{"compound": "one adsorbed Na atom on an Cu(100) substrate", "method": "transition-state theory on RPBE with r2SCAN+rVV10's prefactor", "remark": "the same calculation in r2SCAN+rVV10 missed its lab check on barriers; only a scale, as the barrier is under 3 kT", "rate constant k_hop(100 °C) per path, easiest direction [s⁻¹]": 1.4e+11, "rate constant k_hop(250 °C) per path, easiest direction [s⁻¹]": 2.9e+11, "rate constant k_hop(400 °C) per path, easiest direction [s⁻¹]": 4.4e+11}
{"compound": "a single Ru adatom on one layer of pseudomorphic Co on Ru(0001)", "method": "transition-state theory on RPBE with PBEsol's prefactor", "remark": "not checked against measurements; the adatom is metastable, as it's lower once it enters or rearranges the surface; it's partly embedded in the top layer; the program warned about an electronic state; functionals disagree on its spin; the added element's arrangement is assumed; only a scale, as the barrier is under 3 kT", "rate constant k_hop(250 °C) per path, easiest direction [s⁻¹]": 5.5e+11, "rate constant k_hop(400 °C) per path, easiest direction [s⁻¹]": 9.3e+11}
{"compound": "one adsorbed Ag atom on an W(110) substrate", "method": "transition-state theory on PBEsol with r2SCAN+rVV10's prefactor", "remark": "the same calculation in r2SCAN+rVV10 missed its lab check on barriers", "rate constant k_hop(25 °C) per path, easiest direction [s⁻¹]": 9.4e+07, "rate constant k_hop(100 °C) per path, easiest direction [s⁻¹]": 5.2e+08, "rate constant k_hop(250 °C) per path, easiest direction [s⁻¹]": 3.7e+09, "rate constant k_hop(400 °C) per path, easiest direction [s⁻¹]": 1.1e+10}